6-layer WS<sub>2</sub> slab with layer sequence AbA, CaC, BcB, CaC, AbA, BcB, listed from the bottom, sites lettered from the bottom, anions in capitals | HSE06 on r2SCAN+rVV10 geometries (remark: not checked against measurements) | proportion of the valence-band-edge state localised in layer 6 from the bottom: 10 % | E<sub>C</sub>(K) − E<sub>vac</sub>,top: -3.949 eV | layer-projected weight of the conduction band minimum (CBM) on layer 1 from the bottom: 0.00 % | layer-projected weight of the conduction band minimum (CBM) on layer 2 from the bottom: 0.00 % | layer-projected weight of the conduction band minimum (CBM) on layer 3 from the bottom: 100 % | layer-projected weight of the conduction band minimum (CBM) on layer 4 from the bottom: 0.00 %